Computed values

| formula | symmetry | system | theory | remark | result |
|---|---|---|---|---|---|
| gaseous P(NH2)(OtBu)2⁻ | - | doublet, in loosely held pieces, anion of: aminobis(tert-butoxy)phosphine | ωB97X-D3(BJ) | the ion is at best metastable | E_ZPE 7.485 eV |
| rhombohedral lanthanum aluminate | R-3c | Rh on the Al site (RhAl), each chemical potential set to the energy per atom of the pure element | rev-vdW-DF2 with HSE06 band edges | not checked against measurements | ΔHf (EF = E_VBM + Eg/2) 6.60 eV; energetically most favorable charge state, Fermi level halfway between VBM and CBM 0.00 e |
| N_O-H complex near the a-HfO2/a-In3GaZn2O8 interface | - | distance from interface 1 into the amorphous In3GaZn2O8: 2.6 Å | HSE06 | one site in one model; the glass itself may hold the carrier; the passivant doesn't stay bonded at the defect; a nearby site is lower; a lower state of another sort isn't counted; includes a wider rearrangement of the stack; this method missed its lab check | defect level (+5/0) above EV of a-In3GaZn2O8 1.58 eV |
| Hf0.5Zr0.5O2 with the monoclinic P21/c structure and dual cation substitution by Sr (3.12%) and W (3.12%) | - | cell and ions relaxed to zero stress, single Hf15Zr15SrWO64 SQS cell | r2SCAN+rVV10 | not checked against measurements | Hill-averaged bulk modulus 166 GPa; Hill shear modulus, GH 95 GPa |
| alpha-germanium | - | Cd on a lattice site (CdGe), at the measured lattice, charge -1, spin 1/2, about Cs symmetry, nucleus: Ge with 4 Ge at 2.45 Å, 3.93 Å from the atom with the most spin, mean of 2 alike | PBEsol on HSE06 geometries | probably depends on the cell's size; sensitive to the k-mesh; the isotropic part lacks core polarization | isotropic component of the germanium-73 hyperfine tensor -3.66 MHz; uniaxial part (A∥ − A_iso)/2 of the Ge-73 hyperfine tensor -1.66 MHz |
| OsAl | Pm-3m | Mo migration by the vacancy mechanism, on Al's site, paired with a vacancy of Al, rich limits set by the pure elements or spontaneous vacancies, ignoring other compounds | RPBE on r2SCAN geometries | the same calculation in r2SCAN missed its lab check; diffusion in real samples may be far faster | activation energy for diffusion including vacancy formation in the osmium-rich limit 6.61 eV; activation energy for diffusion including vacancy formation in the aluminum-rich limit 7.34 eV |
| bare Cu(100) | - | surface Cu atom (bonded to 8 Cu, and to O of the adsorbate; 0.1 Å above the adsorbate-free surface's top heavy atom; one of 4 alike) beside intact adsorbed O3, coverage 0.99 per nm² | r2SCAN+rVV10 | at best metastable, as a reacted form is lower | lower end of the Cu–Cu bond-length range 2.47 angstrom; d_max(Cu–Cu) 2.67 angstrom; d(Cu–O_ads) 1.95 angstrom |
| α-quartz silica | - | F-Hf pair (FO–HfSi), M_tot = 1 μ_B at q = 0, M_tot = 0 μ_B at q = -1, metastable state at q = 0 | DD-r2SCAN | one charge is never the lowest (negative U); it has rearranged away from the named sites; such values missed their lab check | structural relaxation energy of the q = 0 state from the atomic positions of the q = -1 state 2.09 eV; structural relaxation energy of the q = -1 state from the atomic positions of the q = 0 state 3.47 eV |
| B–O bond breaking by HF2⁻(aq) in the B(OH)2-OSi(OH)3 cluster model of borosilicate glass | - | +1 explicit H2O, [etchant] = 1 M, associative route | B3LYP-D4/C-PCM | this method missed its lab check; with so few waters the barrier may be far off | Gibbs free energy rise ΔG (25 °C, between the two barrier-defining points of ωB97M-V) 46.4 kJ/mol |
| beta-silicon nitride | P6_3/m | Nb on the Si site (NbSi) | HSE06 | this method missed its lab check | q_max (stable charge states) 1 e |
| a-In-Zn-O (cation ratio In:Zn = 5:1) | - | O atom (bonded to 2 In and 2 Zn; 2.86 Å from the defect) at an O vacancy holding one H (charge +1; as H on metal; the missing O was bonded to 1 In and 2 Zn; nearest metals Zn at 1.8 Å, Zn at 1.9 Å, In at 2.0 Å, In at 3.2 Å and In at 3.7 Å) | r2SCAN | such values missed their lab check; a learned potential made the glass | ¹⁷O NMR quadrupolar coupling parameter C_Q 2.82 MHz; η (EFG) 0.32 |
| a-Al2O3 with OH coverage of 7.2 nm⁻² | - | surface Al atom (bonded to 5 O, and to O of the adsorbate; 1.9 Å below the adsorbate-free surface's top heavy atom) beside intact adsorbed SiPh(OMe)3, coverage = 0.45/nm2 | r2SCAN ΔSCF on r2SCAN+rVV10 geometries | its lab check passed, but had no case like this; one small patch, and a learned potential made the glass; the surface is metastable, as it has a lower form; its calibration, in a metal, may not carry over | BE(Al 2p3/2) relative to E_vac of the surface prior to adsorption (single-line experimental calibration) 79.98 eV |
| palladium replacing one titanium atom 4.2 Å below the silicon-terminated (021) face of C49-TiSi2 | - | axes labelled so that a < c < b | rev-vdW-DF2 | this method missed its lab check on pure metals; the real surface would probably be partly covered by its own adatoms | formation energy of substitutional Pd on the Ti site (referenced to the elemental solids) 2.53 eV; E_seg (vs. equivalent site 4.5 Å deep, negative when this site is preferred) 0.10 eV |
| H grain-boundary diffusion in bcc Mo, Σ9 (221)/[1-10] symmetric tilt boundary | - | - | r2SCAN | this method missed its lab check | segregation energy, E_seg, with respect to the most stable bulk site in Mo (negative for attraction) -0.89 eV |
| 3C-silicon carbide | F-43m | Au on the Si site (AuSi), μ_tot(q = +1) = 2 μB, μ_tot(q = 0) = 3 μB | r2SCAN | such values missed their lab check | emission linewidth at 0 K for electron capture by the +1 charge state 0.31 eV |
| molybdenum phosphide (MoP) | P-6m2 | vacancy-assisted Os migration, substituting for Mo, as a complex with a vacant Mo site | PBEsol on r2SCAN geometries | not checked against measurements; a structure wasn't relaxed in its final electronic state; activation energies built on it missed their lab check | migration barrier within the (001) plane 4.13 eV; upper-bound activation energy for migration in three dimensions 5.86 eV; energy of the highest solute–vacancy exchange transition state above the lowest-energy solute–vacancy pair 3.00 eV |